First-principles data

Within PET-OMat-S+D3(BJ) (machine-learned potential), Sr$_{2}$Ca$_{2}$Mg$_{2}$As$_{3}$P (Cm) is found to have an isotropic aggregate V$_{S}$ of 2.980 km/s and a Debye temperature Θ$_{D}$ from the average sound velocity of 335.0 K. Within GGA-PBEsol, Sr$_{2}$K$_{2}$NiO$_{2}$Te$_{2}$ (I4/mmm) (remark: not the ground state) is found to have an isotropic aggregate V$_{S}$ of 2.155 km/s and a Debye temperature Θ$_{D}$ from the average sound velocity of 253.8 K. Within MACE-MPA-0 (machine-learned potential), La$_{3}$YNi$_{4}$ (Cm) is found to have an isotropic aggregate V$_{S}$ of 1.456 km/s and a Debye temperature Θ$_{D}$ from the average sound velocity of 174.0 K. Within GGA-PBEsol, Ta$_{3}$Nb$_{3}$As$_{3}$SbP$_{2}$ (C2) is found to have an isotropic aggregate V$_{S}$ of 3.115 km/s and a Debye temperature Θ$_{D}$ from the average sound velocity of 400.4 K. Na$_{3}$Sr$_{3}$Zn$_{3}$Bi$_{2}$As (Imm2) was studied in GGA-PBEsol, where its isotropic aggregate V$_{S}$ equals 1.734 km/s and its Debye temperature Θ$_{D}$ from the average sound velocity equals 191.6 K. Within GGA-PBEsol, Sc2S2Se (Immm) is found to have an isotropic aggregate V$_{S}$ of 3.208 km/s and a Debye temperature Θ$_{D}$ from the average sound velocity of 378.1 K. Within GGA-PBEsol, YNbS$_{4}$ (P2/c) is found to have an isotropic aggregate V$_{S}$ of 2.568 km/s and a Debye temperature Θ$_{D}$ from the average sound velocity of 311.4 K. Sn$_{3}$GeSe$_{8}$ (C2) was studied in GGA-PBEsol, where its isotropic aggregate V$_{S}$ equals 1.269 km/s, its Debye temperature Θ$_{D}$ from the average sound velocity equals 135.8 K and its hole effective mass (harmonic mean over directions) equals 0.356 m₀. SnPbSi2O8 (Cmmm) was studied in r²SCAN, where its isotropic aggregate V$_{S}$ equals 4.131 km/s and its Debye temperature Θ$_{D}$ from the average sound velocity equals 630.5 K. Within PET-OMAD-S (machine-learned potential), CdZn3Se2STe (Cm) is found to have an isotropic aggregate V$_{S}$ of 2.069 km/s and a Debye temperature Θ$_{D}$ from the average sound velocity of 238.2 K. Within GGA-PBEsol, PbZn$_{3}$SSe$_{3}$ (Cm) is found to have an isotropic aggregate V$_{S}$ of 1.601 km/s and a Debye temperature Θ$_{D}$ from the average sound velocity of 185.7 K. SrSn$_{3}$Se$_{4}$ (Pm$\bar{3}$m) was studied in PET-OMAD-S (machine-learned potential), where its isotropic aggregate V$_{S}$ equals 1.989 km/s and its Debye temperature Θ$_{D}$ from the average sound velocity equals 219.3 K.